Simulation summary

## isolated neutral Na–Sr atom pair, lowest state found, classical two-body scattering using the repulsive portion of V(R), COM collision energy
scalar-relativistic LDA results
remark: not checked against measurements
momentum-transfer cross section (at 100 eV): 3.44 Å²
momentum-transfer cross section (at 300 eV): 1.89 Å²
momentum-transfer cross section (at 1000 eV): 0.930 Å²
momentum-transfer cross section (at 3000 eV): 0.421 Å²